With MS-PBEl, we obtain for Co4EuSb3 in P4/mmm, no. 123 a density of states within about 0.2 eV of the Fermi energy of 0.711 states/eV per atom, a DOS spin polarization near EF of 20.17 % and a largest single-site spin moment (m_max) of 6.585 μB.
Calculations on InB3N2As2 in P-6m2 with rev-vdW-DF2 yield a density of states within about 0.2 eV of the Fermi energy of 0.390 states/eV per atom.
With vdW-DF2, we obtain for Te3Ti in P4/mmm, no. 123 (+2% biaxial strain parallel to (110)) a density of states within about 0.2 eV of the Fermi energy of 0.768 states/eV per atom, a mean carrier speed at the Fermi energy of 5.184 10⁵ m/s, a DOS spin polarization near EF of 61.20 % and a largest single-site spin moment (m_max) of 1.959 μB.
Calculations on Fe4Co2PdNi in Amm2 with DFT-HSE06 yield a density of states within about 0.2 eV of the Fermi energy of 0.332 states/eV per atom, a DOS spin polarization near EF of -32.91 % and a largest single-site spin moment (m_max) of 3.331 μB.
Calculations on Hf2Mn in I4/mmm, no. 139 (at the lattice parameters of Ta2Mn) with DFT-r2SCAN yield a density of states within about 0.2 eV of the Fermi energy of 0.988 states/eV per atom, a mean carrier speed at the Fermi energy of 3.352 10⁵ m/s, a shear modulus (VRH average) of 71.71 GPa, a Hill-averaged Young's modulus of 192.6 GPa, an elastic modulus C11 of 362.7 GPa and an elastic modulus C12 of 117.0 GPa.
With r2SCAN+rVV10, we obtain for Sr3NiO in Pm-3m a density of states within about 0.2 eV of the Fermi energy of 0.523 states/eV per atom.
Calculations on Pb2Pt5Sc in I4/mmm, no. 139 with SCAN+rVV10 yield a density of states within about 0.2 eV of the Fermi energy of 0.574 states/eV per atom.
With SOGGA, we obtain for As2Au4Ca in R-3m, no. 166 a density of states within about 0.2 eV of the Fermi energy of 0.181 states/eV per atom.
With r2SCAN+D3(BJ), we obtain for GaIn2STe2 in P4mm, no. 99 (under 3 GPa) a density of states within about 0.2 eV of the Fermi energy of 0.364 states/eV per atom.
With DFT (LDA), we obtain for CoGa2MgSr in P4/mmm, no. 123 a density of states within about 0.2 eV of the Fermi energy of 0.712 states/eV per atom.
With DFT-PBEsol, we obtain for Ag2CuSn2 in C2/m (on the lattice of Ag2CuAl2) a density of states within about 0.2 eV of the Fermi energy of 0.289 states/eV per atom.
Calculations on Co2FeRuY4 in Pm, no. 6 (+1.5% equibiaxial strain in (010), other strain components zero) with DFT-HSE06 (remark: doubtful: the cell isn't fully relaxed) yield a density of states within about 0.2 eV of the Fermi energy of 0.644 states/eV per atom, a DOS spin polarization near EF of -16.13 %, a largest single-site spin moment (m_max) of 3.080 μB, an energy difference ΔE with respect to the unstrained lattice of -0.700 meV per atom and a mean in-plane stress σ∥ (positive = tensile) of 1.291 GPa.